First-principles data

crystal & symmetry & case & method & remark & result \\
\hline
beta-gallium sesquioxide & - & Mn_Ga, charge 0, spin 2, on the Ga site with 6 O at a mean 2.00 Å, about C1 symmetry, nucleus: Ga with 4 O at 1.83 to 1.87 Å, 3.28 Å from the atom with the most spin, mean of 2 alike & PBEsol on HSE06 geometries & the isotropic part lacks core polarization & gallium-69 contact hyperfine constant 9.31 MHz; dipolar hyperfine coupling T(⁶⁹Ga) (A∥ = A_iso + 2T) 0.76 MHz \\
amorphous SiO2 with 4.1 OH/nm² & - & reaction O-H* + HfCp2Me2 → O-Hf(C5H5)2Me* + CH4 (HfCp2Me2 = bis(cyclopentadienyl)dimethylhafnium), 1.45 nm² cell, gas at 10 Pa & transition-state theory on optB88-vdW//r²SCAN+rVV10 & r2SCAN+rVV10 missed its lab check on sticking probabilities; a lower path may exist; one patch of a glass that a learned potential made; the slab has a lower form & Arrhenius activation energy referenced to the adsorbed state at 250 °C 0.30 eV; lg(k/s⁻¹) for the reaction starting from the adsorbed state, 250 °C 9.5; common logarithm of the rate coefficient for the reverse process (per second) at 250 °C -7.1; log10 of the reaction probability per surface collision at 250 °C 0.0 \\
wurtzite AlN & P63mc & vacancy of N next to interstitial H, charge -1, spin 1/2, about C1 symmetry, nucleus: N with 4 Al at 1.87 to 1.90 Å, 1.9 Å from the atom with the most spin & DD-PBE0 on HSE06 geometries & - & isotropic hyperfine parameter A_iso of ¹⁴N 25.7 MHz; axial part b of the ¹⁴N hyperfine interaction (A∥ = a_iso + 2b) 2.54 MHz; C_Q(¹⁴N) -0.14 MHz; local spin population from Voronoi analysis 0.058 electrons \\
the reaction CHNH2* → CNH2* + H* on Mo(110) & - & - & harmonic transition-state theory on optB88-vdW//rev-vdW-DF2 & the same calculation in rev-vdW-DF2 missed its lab check on barriers & log10(k_f/s⁻¹) at 200 °C 10.2; log10(k_f/s⁻¹) at 300 °C 10.8; log10(k_f/s⁻¹) at 400 °C 11.2; log10 of the reverse rate coefficient in s⁻¹ per surface site at 300 °C, for unit coverages of the reacting species 5.3 \\
amorphous InGaZnO4 with a low mass density of 5.24 g cm⁻³ & - & In atom (bonded to 5 O; 2.68 Å from the defect) at interstitial H (charge -1; as H on metal; nearest metals Ga at 1.6 Å, In at 2.7 Å, Ga at 2.7 Å, Ga at 2.9 Å and Zn at 2.9 Å) & r2SCAN & not checked against measurements; a learned potential made the glass; usually not the lowest form at this charge; without the cell's charged background, about 0.2 eV higher per unit of positive charge; with the core hole its sign may differ & initial-state ΔBE(In 1s) vs. the In mean in the defect-free film 0.27 eV; initial-state In 1s core-level shift (CLS) from the same atom's binding energy in the pristine structure -0.10 eV \\
the aqueous equilibrium [InCl3(H2O)3] + Cl⁻ ⇌ [InCl4(H2O)2]⁻ + H2O & - & - & PBE0-D3(BJ)/SMD//B3LYP-D4 with no outer waters & the same calculation in ωB97M-V/SMD missed its lab check; the method's mean absolute error on like measurements is 8.8 log units & base-10 logarithm of the binding constant K at 25 °C 8.5 \\
bare Ru(0001) & - & band of the antisymmetric Si-C stretch of CH3 bonded to Ru and Si (one mode per cell) at the reacting site before the step Cl* + SiMe3* → SiMe3Cl (earlier: SiMe3Cl dissociates at its bond to Cl), 1.0 nm² cell & r²SCAN+rVV10 & - & bond length averaged over the stretching bonds 1.921 angstrom; Cartesian interatomic force constant along the bond 9.5 eV/Å²; fraction of the band's vibrational character from the assigned motion 72 % \\
the aqueous cleavage of the Si-O bond of Si(OH)2F-OSi(OH)3 (a cluster model of SiO2) by NH2OH (by its O) & - & 3 further explicit waters, etchant at 1 mol/L, associative path & B3LYP-D4/C-PCM & this method missed its lab check & free-energy increase ΔG at 25 °C between the two states identified by ωB97M-V as setting the barrier 72.0 kJ/mol \\
antipolar Pbca-ZrO2 with 3.12% of the host cations replaced by strontium and 1.56% of the oxygen sites left vacant to compensate & - & stress-free, one quasi-random Zr31SrO63 cell & r²SCAN+rVV10 & not checked against measurements & ΔE relative to the polar Pca2_1 phase -13.2 meV per formula unit \\
gas-phase dissociative ionization e⁻ + Cu(NMe2) → Cu + NMe2⁺ + 2 e⁻ & - & - & B2GP-PLYP-D3(BJ)//ωB97X-D3(BJ) & not checked against measurements; a ground state's spin is unsure; the ion is taken intact, though it has a lower isomer & E_th (thermochemical, 0 K) 10.74 eV \\
PF3 on the hydroxylated (0001) face of alpha-phase Al2O3 bearing 15.3 bridging OH nm⁻² & - & coverage 0.73 per nm², intact & r²SCAN+rVV10 & - & shortest O-H···F hydrogen bond length, from surface H to acceptor F 2.08 angstrom; largest change in d(P–F) from the free to the adsorbed molecule 0.015 angstrom \\
HfO2 (polar orthorhombic Pca2₁) doped with Gd on 6.25% of the cation sublattice and charge-balanced by vacancies on 1.56% of O sites & - & (001) film at +2% biaxial strain, one quasi-random Hf30Gd2O63 cell, single domain, axis 1 the long one and 3 along the polarization as counted from fluorite & LDA & not checked against measurements & stress-form piezoelectric constant (e33) -1.98 C m⁻²; stress-form piezoelectric constant (e31) -2.08 C m⁻²; stress-form piezoelectric constant (e32) -1.57 C m⁻²; stress-form piezoelectric constant (e15) -0.41 C m⁻²; stress-form piezoelectric constant (e24) 0.51 C m⁻² \\
dissociation of adsorbed SiHN(CH3)2 into adsorbed N(CH3)2 and SiH on the Si-terminated (112) surface of tetragonal WSi2 & - & - & RPBE//rev-vdW-DF2 & the surface itself rearranges; the top lies below the separated reactants or products & energy barrier for the surface reaction from the adsorbed initial state -0.01 eV \\
gaseous SiF3(OEt) & - & name: ethoxytrifluorosilane & binary-encounter-Bethe (BEB) theory on Hartree-Fock orbitals with an ωB97M-V threshold & not checked against measurements & total ionization cross section at an incident electron energy of 12 eV 0.0208 Å²; total ionization cross section at an incident electron energy of 15 eV 0.308 Å²; total ionization cross section at an incident electron energy of 20 eV 1.64 Å²; total ionization cross section at an incident electron energy of 30 eV 5.14 Å²; total ionization cross section at an incident electron energy of 50 eV 8.90 Å²; total ionization cross section at an incident electron energy of 70 eV 10.3 Å² \\
the reaction Al(Me-amd)(CH3)2* → Al(Me-amd)(CH3)* + CH3* on Al/Rh-terminated RhAl(110) & - & Me-amd: N,N'-dimethylacetamidinate & harmonic transition-state theory on optB88-vdW//rev-vdW-DF2 & the same calculation in rev-vdW-DF2 missed its lab check on barriers & log10(k_f/s⁻¹) at 200 °C 10.2; log10(k_f/s⁻¹) at 300 °C 10.6; log10(k_f/s⁻¹) at 400 °C 10.9; log10 of the reverse rate coefficient in s⁻¹ per surface site at 300 °C, for unit coverages of the reacting species 6.8; log10 of the reactive sticking coefficient at 300 °C 0.0 \\
Ru_3 adsorbed on Si0.5Ge0.5(100)-(2×1) with two H atoms per surface dimer, one at each end & - & lowest form found, including any reaction with the surface & PBEsol & the same calculation in r2SCAN+rVV10 missed its lab check; may include a change of the surface itself; an atom lies within the surface; it reacts with the surface, and a lower structure may well be missing & energy per atom relative to the bulk metal 1.40 eV; mean adsorption energy per atom relative to free atoms (positive = exothermic) 6.36 eV \\
monoclinic HfO2 & P21/c & interstitial N next to interstitial N, in its lowest form at each charge & HSE06 & not checked against measurements & algebraically smallest eigenvalue of P_ij, the elastic dipole tensor, in the +2 charge state with E_F at the valence-band edge (positive if the crystal expands) 11.6 eV; middle eigenvalue of the elastic dipole tensor, charge state +2, E_F at the valence band maximum (positive for lattice expansion) 21.2 eV; highest principal component of the elastic dipole tensor, P_max (charge state +2, Fermi level at the valence band maximum, positive for expansion of the host) 27.6 eV \\
junction of two Si-terminated CaF2-type CoSi2(111) electrodes separated by a layer of F with an areal density of 11.4 atoms nm⁻² & - & listed from the bottom up, close-packed rows parallel, the two leads aligned & r2SCAN & an idealized interface; a lower structure may exist & net Bader charge of the F normalized to interface area -10.0 e/nm² \\
the gas-phase ligand exchange SiH2Cl2 + BH3 → SiH3Cl + BH2Cl & - & - & ωB97M-V//ωB97X-D3(BJ) & - & Eckart tunneling correction factor for the highest transition state at 100 °C 1; Eckart tunneling correction factor for the highest transition state at 200 °C 1; Eckart tunneling correction factor for the highest transition state at 300 °C 1; Eckart tunneling correction factor for the highest transition state at 400 °C 1 \\
reaction Ir(CH2CHCHCH2)Cp(g) + 9 (CH3)2NNH2(g) → Ir(s) + 9 CH3NCH2(g) + 9 HCN(g) + 29/2 H2(g) & - & - & CCSD(T) with measured sublimation enthalpies & - & reaction enthalpy at 298 K 9.40 eV \\
W/W via interface, bcc (110) on both sides, with 12.3 Si atoms/nm² at the interface & - & listed from the bottom up, close-packed rows parallel & PBEsol & the same calculation in r2SCAN missed its lab check; an idealized interface & W_sep (weakest cleavage plane) 4.19 J/m2 \\
Si(100)(2×1)-Br, one Br atop each dimer atom & - & etch step (*Si)SiBr3 → *SiBr + SiBr2(g) (SiBr2 leaving; once the site has reacted with 2 HBr), 1.18 nm² cell & RPBE//r²SCAN+rVV10 & r2SCAN+rVV10 missed its lab check on barriers; includes the strain of a crowded layer & energy barrier 0.77 eV; E_a,rev (from the adsorbed products) 1.75 eV \\
freestanding ZrO2 membrane with (001) faces and 6 cation layers, derived from the centrosymmetric Pbcn polymorph & - & indexed on a 5.0 × 5.6 × 5.2 Å cell, bare & HSE06 on r²SCAN+rVV10 geometries & not checked against measurements; the Pbcn crystal isn't quite a minimum; the film left that phase as it relaxed, and what it became depends on the search & slab energy in excess of the bulk crystal divided by the total area of both surfaces 1.506 J/m2; relative energy with the bulk monoclinic (P21/c) phase set to zero 554.4 meV per cation; magnitude of the vacuum-level offset between the two faces 0.00 eV \\
zincblende Al0.67Sc0.33N with 4.17% Y cation substitution & - & stress-free, one quasi-random Al30Sc16Y2N48 cell & r²SCAN+rVV10 & not checked against measurements & lattice constant a 4.567 angstrom \\
cubic nickel monoaluminide (NiAl) & Pm-3m & self-supporting film (orientation (110), thickness 1.21 nm), 6 atomic layers, with 8.6 O atoms/nm² adsorbed in an ordered layer on the top face, 300 K, current along [001], by projection on atomic spheres & r2SCAN & - & G_layer/G_total (ballistic, layer 6 from the top, Al/Ni) 20.0 % \\
Ge–H bond cleavage in the germanium cluster model GeH(GeH3)2-H by OH⁻ in aqueous solution & - & 6 further explicit waters, etchant at 1 mol/L, direct path with no adduct & LC-ωPBE-D3(BJ)/SMD//B3LYP-D4 & this method missed its lab check; ωB97M-V's barriers for Ge and SiGe are far above those from measured etch rates & Gibbs free energy barrier at 25 °C (largest rise from the reactants or any preceding minimum) 122.8 kJ/mol; lg(k/s⁻¹) per bond from Eyring theory at 25 °C and c(etchant) = 1 mol/L -8.7 \\
beta-trisilicon tetranitride & P63/m & Au_Si, charge 0, spin 1/2, about C1 symmetry, nucleus: Si with 4 N at 1.69 to 1.74 Å, 1.69 Å from the atom with the most spin, the higher in isotropic coupling's size of 2 such & HSE06 & the ground state is unsure & local spin population from Voronoi analysis 0.005 electrons; l = 0 projected spin population in the atom's PAW sphere -0.001 electrons; net p-electron spin within the atom's projector augmented-wave sphere -0.001 electrons; atomic d spin population ρ_d (PAW sphere) 0.006 electrons \\
HfO2 (polar orthorhombic Pca2₁) doped with La on 12.5% of the cation sublattice and charge-balanced by vacancies on 3.12% of O sites & - & stress-free, one quasi-random Hf28La4O62 cell & LDA & not checked against measurements; the polar phase is strongly distorted & mean high-frequency relative permittivity 5.09 \\
cubic copper (Cu) & Fm-3m & kink site on a step edge running along [011] on the (100) face, unreconstructed, from the vicinal (29 -5 3) surface with kinks 10.1 Å apart and terraces 9.1 Å wide & PBEsol & the same calculation in r2SCAN+rVV10 missed its lab check; not converged with the slab's thickness or the k-mesh & energy cost of forming a single kink 136 meV; estimated mean kink–kink distance for noninteracting thermal kinks at T = 25 °C 26 nm; estimated mean kink–kink distance for noninteracting thermal kinks at T = 200 °C 3.8 nm; estimated mean kink–kink distance for noninteracting thermal kinks at T = 400 °C 1.6 nm \\
hexagonal YAuSn & P63mc & r2SCAN structure & LAK & - & average Fermi velocity 5.64 ×10⁵ m/s \\
amorphous mixed oxide of indium, gallium and zinc in the atomic proportions 2:2:1 & - & Ga atom (bonded to 4 O; 2.45 Å from the defect) at interstitial H (charge -1; as H on metal; nearest metals In at 1.7 Å, Ga at 2.5 Å, Ga at 2.6 Å, Ga at 3.3 Å and Ga at 3.3 Å) & r2SCAN & such values missed their lab check; a learned potential made the glass; the structure isn't a minimum in HSE06; usually not the lowest form at this charge & ⁷¹Ga quadrupole coupling C_Q (eQV_zz/h) -25.0 MHz; η (EFG) 0.76 \\
wurtzite GaN & P63mc & vacancy of Ga next to interstitial H, net spin 1 μB at charge +1 and 2 μB at charge 0 & HSE06 & the spin is unsure; may be a broken-symmetry spin state; such energies were too low in their lab check & E_em for electron capture at q = +1 (vertical, if radiative) 2.08 eV; vertical photoionisation energy for electron release from charge state 0 3.15 eV; vertical emission energy for radiative hole capture at charge state 0 0.06 eV; vertical photoionization energy for hole emission from charge state +1 1.13 eV \\